Σ17 (223)[1-10] symmetric tilt grain boundary in rock-salt TaC | PBEsol + spin-orbit coupling + Landauer transport (remark: the same calculation in r2SCAN missed its lab check on pure metals' clean boundaries) | RA product: 1.21 fΩ m² | mean electron reflectivity: 57.6 % | Landauer conductance per unit area: 0.4761 ×10¹⁵ S/m²
the C11b MoSi2(110) / C11b WSi2(110) junction, listed from the bottom up, strained by up to 0.2%, close-packed rows parallel | r²SCAN + Landauer transport (remark: this method missed its lab check on sharp joins of pure metals; an idealized interface; sensitive to the cell, as the crystal has few channels) | RA product: 1.59 fΩ m² | avg. electron reflectance as seen from the bottom MoSi2 side: 10.1 % | mean electron reflection probability for incidence from the upper WSi2: 22.5 % | Landauer conductance per unit area: 0.1023 ×10¹⁵ S/m²
hcp-Re(0001)/bcc-Mo(110) interface, listed from the bottom up, matched at 15:14 surface cells, strained by up to 0.7%, each crystal's close-packed rows turned from the last one's by 11° | PBEsol + spin-orbit coupling + Landauer transport (remark: the same calculation in r2SCAN missed its lab check; an idealized interface) | RA product: 1.05 fΩ m² | average electron reflection coefficient, incident from the bottom Re: 51.6 % | mean electron reflection probability for incidence from the upper Mo: 56.4 % | Landauer conductance per unit area: 0.5147 ×10¹⁵ S/m²
Σ15 (5-12)[11-2] symmetric tilt grain boundary in fcc Ir | LAK + Landauer transport (remark: the same calculation in r2SCAN missed its lab check) | RA product: 0.530 fΩ m² | mean electron reflectivity: 51.6 % | Landauer conductance per unit area: 0.9725 ×10¹⁵ S/m²
[001] symmetric tilt grain boundary Σ17(530) of fcc gold | PBEsol + Landauer transport (remark: the same calculation in r2SCAN missed its lab check) | RA product: 0.177 fΩ m² | mean electron reflectivity: 13.7 % | Landauer conductance per unit area: 0.7727 ×10¹⁵ S/m²
fcc Cu(111) / D019 Al3Y(0001) junction, listed from the bottom up, matched at 19:3 surface cells, strained by up to 0.5%, each crystal's close-packed rows turned from the last one's by 7° | LAK + Landauer transport (remark: the same calculation in r2SCAN missed its lab check on sharp joins of pure metals; an idealized interface) | RA product: 1.13 fΩ m² | average electron reflection coefficient, incident from the bottom Cu: 63.9 % | mean electron reflection probability for incidence from the upper Al3Y: 27.1 % | Landauer conductance per unit area: 0.4024 ×10¹⁵ S/m²
the asymmetric 48.2° grain boundary (5 -7 1)/(-1 -1 1) (Σ15) in fcc Rh | PBEsol + Landauer transport (remark: the same calculation in r2SCAN missed its lab check; a lower structure may exist) | RA product: 0.439 fΩ m² | mean electron reflection probability for incidence from the (5 -7 1) grain: 51.0 % | mean electron reflection probability for incidence from the (-1 -1 1) grain: 48.5 % | Landauer conductance per unit area: 1.134 ×10¹⁵ S/m²
the asymmetric 44.4° grain boundary (1 -11 5)/(-1 -1 1) (Σ21) in CsCl-type RuAl | PBEsol + Landauer transport (remark: the same calculation in r2SCAN missed its lab check on pure metals' clean boundaries; a form of nearly equal energy has another resistance; may not be converged) | RA product: 1.37 fΩ m² | mean electron reflection probability for incidence from the (1 -11 5) grain: 64.6 % | mean electron reflection probability for incidence from the (-1 -1 1) grain: 65.8 % | Landauer conductance per unit area: 0.4743 ×10¹⁵ S/m²
asymmetric 48.6° grain boundary (2 -5 0)/(-14 -1 8) (Σ87) in fcc Cu | PBEsol + Landauer transport (remark: the same calculation in r2SCAN missed its lab check) | RA product: 0.211 fΩ m² | mean electron reflection probability for incidence from the (2 -5 0) grain: 19.2 % | mean electron reflection probability for incidence from the (-14 -1 8) grain: 19.9 % | Landauer conductance per unit area: 0.9288 ×10¹⁵ S/m²
hcp Ru(0001) / Si-terminated fluorite CoSi2(111) junction, listed from the bottom up, matched at 16:9 surface cells, strained by up to 2.1%, close-packed rows parallel | LAK + Landauer transport (remark: the same calculation in r2SCAN missed its lab check on sharp joins of pure metals; an idealized interface) | RA product: 1.55 fΩ m² | average electron reflection coefficient, incident from the bottom Ru: 75.5 % | mean electron reflection probability for incidence from the upper CoSi2: 51.1 % | Landauer conductance per unit area: 0.4084 ×10¹⁵ S/m²
MnP-type NiSi(010) / CsCl-type IrAl(110) junction, listed from the bottom up, matched at 4:9 surface cells, strained by up to 1.9%, each crystal's close-packed rows turned from the last one's by 9° | PBEsol + spin-orbit coupling + Landauer transport (remark: the same calculation in r2SCAN missed its lab check on sharp joins of pure metals; an idealized interface) | RA product: 4.37 fΩ m² | avg. electron reflectance as seen from the bottom NiSi side: 74.6 % | mean electron reflection probability for incidence from the upper IrAl: 50.1 % | Landauer conductance per unit area: 0.1427 ×10¹⁵ S/m²
[1-100]-tilt symmetric grain boundary on (11-26) in hcp-Os | PBEsol + Landauer transport (remark: the same calculation in r2SCAN missed its lab check) | RA product: 0.759 fΩ m² | mean electron reflectivity: 53.1 % | Landauer conductance per unit area: 0.6997 ×10¹⁵ S/m²
(101)[010] symmetric tilt grain boundary in θ-CuAl2 | LAK + Landauer transport (remark: the same calculation in r2SCAN missed its lab check on pure metals' clean boundaries; a lower structure of the clean boundary exists) | RA product: 0.678 fΩ m² | mean electron reflectivity: 39.3 % | Landauer conductance per unit area: 0.5804 ×10¹⁵ S/m²
bcc-Mo(110)/B1-TiN(001)/bcc-Mo(110) trilayer with 6 atomic layers of TiN, listed from the bottom up, matched at 7:5:7 surface cells, strained by up to 2.6%, each crystal's close-packed rows turned from the last one's by 9° then 9° | LAK + Landauer transport (remark: the same calculation in r2SCAN missed its lab check on sharp joins of pure metals; an idealized interface) | RA product: 1.54 fΩ m² | mean electron reflectivity: 64.4 % | Landauer conductance per unit area: 0.4173 ×10¹⁵ S/m²
asymmetric 41.0° grain boundary (1 -11 7)/(3 -3 1) (Σ57) in fluorite CoSi2 | LAK + Landauer transport (remark: the same calculation in r2SCAN missed its lab check on pure metals' clean boundaries; a form of nearly equal energy has another resistance) | RA product: 2.45 fΩ m² | mean electron reflection probability for incidence from the (1 -11 7) grain: 66.0 % | mean electron reflection probability for incidence from the (3 -3 1) grain: 66.3 % | Landauer conductance per unit area: 0.2697 ×10¹⁵ S/m²
Σ27 (552)[1-10] symmetric tilt grain boundary in bcc W | r²SCAN + Landauer transport (remark: this method missed its lab check) | RA product: 1.77 fΩ m² | mean electron reflectivity: 59.4 % | Landauer conductance per unit area: 0.3352 ×10¹⁵ S/m²
asymmetric (1 0 1)/(4 3 -5) GB (θ = 44°) in Ru2Al3 with the Os2Al3 structure | LAK + Landauer transport (remark: the same calculation in r2SCAN missed its lab check on pure metals' clean boundaries) | RA product: 2.47 fΩ m² | mean electron reflection probability for incidence from the (1 0 1) grain: 53.4 % | mean electron reflection probability for incidence from the (4 3 -5) grain: 56.3 % | Landauer conductance per unit area: 0.2218 ×10¹⁵ S/m²
Σ37 (743)[-111] symmetric tilt grain boundary in fcc Al | r²SCAN + Landauer transport (remark: this method missed its lab check) | RA product: 0.352 fΩ m² | mean electron reflectivity: 33.2 % | Landauer conductance per unit area: 0.9427 ×10¹⁵ S/m²
the fcc Cu(111) / fcc Ir(111) junction, the lowest in energy of 3 small samples, listed from the bottom up, matched at 13:12 surface cells, strained by up to 1.7%, each crystal's close-packed rows turned from the last one's by 16°, with about 50% of the atoms exchanged at random between the two interfacial planes | PBEsol + Landauer transport (remark: the same calculation in r2SCAN missed its lab check on sharp joins of pure metals; the mixing is imposed, and needn't be stable) | RA product: 0.786 fΩ m² | average electron reflection coefficient, incident from the bottom Cu: 39.4 % | mean electron reflection probability for incidence from the upper Ir: 66.2 % | Landauer conductance per unit area: 0.6717 ×10¹⁵ S/m²
C11b MoSi2(110) / CsCl-type IrAl(110) junction, listed from the bottom up, matched at 8:11 surface cells, strained by up to 2%, each crystal's close-packed rows turned from the last one's by 13° | PBEsol + spin-orbit coupling + Landauer transport (remark: the same calculation in r2SCAN missed its lab check on sharp joins of pure metals; an idealized interface; sensitive to the cell, as the crystal has few channels) | RA product: 21.6 fΩ m² | avg. electron reflectance as seen from the bottom MoSi2 side: 68.6 % | mean electron reflection probability for incidence from the upper IrAl: 88.5 % | Landauer conductance per unit area: 0.03637 ×10¹⁵ S/m²
hcp-Re(0001)/fcc-Rh(111) heterointerface, listed from the bottom up, strained by up to 1.3%, close-packed rows parallel | r²SCAN + Landauer transport (remark: this method missed its lab check; an idealized interface; it has moments that may be an artifact) | RA product: 1.31 fΩ m² | average electron reflection coefficient, incident from the bottom Re: 65.9 % | mean electron reflection probability for incidence from the upper Rh: 75.2 % | Landauer conductance per unit area: 0.5397 ×10¹⁵ S/m²
hcp Ru (43-71) twin boundary | LAK + Landauer transport (remark: the same calculation in r2SCAN missed its lab check) | RA product: 0.406 fΩ m² | mean electron reflectivity: 37.7 % | Landauer conductance per unit area: 0.9282 ×10¹⁵ S/m²
the MnP-type NiSi(010) / 3.5 C atoms per nm² / MnP-type NiSi(010) junction, listed from the bottom up, close-packed rows parallel | PBEsol + Landauer transport (remark: the same calculation in r2SCAN missed its lab check on sharp joins of pure metals; an idealized interface) | RA product: 1.05 fΩ m² | mean electron reflectivity: 37.5 % | Landauer conductance per unit area: 0.3558 ×10¹⁵ S/m²
the fcc Ir(111) / 4 atomic planes of hcp Ti(0001) / fcc Ir(111) junction, listed from the bottom up, matched at 16:13:16 surface cells, strained by up to 1.8%, each crystal's close-packed rows turned from the last one's by 14° then 14°, the two leads twinned | PBEsol + Landauer transport (remark: the same calculation in r2SCAN missed its lab check on sharp joins of pure metals; an idealized interface) | RA product: 2.22 fΩ m² | mean electron reflectivity: 81.0 % | Landauer conductance per unit area: 0.3649 ×10¹⁵ S/m²